AlN(10-10), with one F on each top Al and one H on each top N, etch step *NH + HCl(g) → Cl (on 1 Al) + *NH-H (HCl splitting its H-Cl bond), 0.93 nm² cell; r2SCAN+rVV10 (remark: the product has a lower form; charges from the smooth valence density); Σq_Bader (gas-derived atoms, products adsorbed): -0.29 e
clean InP(110) surface, etch step *PH + HCl(g) → Cl (on 1 In) + *PH-H (HCl splitting its H-Cl bond; once the site has reacted with 1 HCl), 1.47 nm² cell; r2SCAN+rVV10 (remark: charges from the smooth valence density); sum of the Bader charges of the atoms from the gas phase at the TS: -0.30 e; Σq_Bader (gas-derived atoms, products adsorbed): -1.02 e
amorphous SiO2 with 1.4 free OH per nm², etch step (*O)2Si(OH)2 + H2O(g) → (*O)Si(OH)3 + *OH (H2O breaking the Si-O back bond, with a neighbouring group of the surface as the proton's relay; once the site has reacted with 1 H2O), at the Si that starts bonded to O at 1.61, O at 1.63, O at 1.63 and O at 1.64 Å, whose 1.63 Å bond breaks, 1.45 nm² cell; r2SCAN+rVV10 (remark: one patch of a glass that a learned potential made; one site of one small amorphous model; other bonds change too; the surface is metastable, as it has a lower form; charges from the smooth valence density); Σq_Bader (gas-derived atoms, products adsorbed): -0.11 e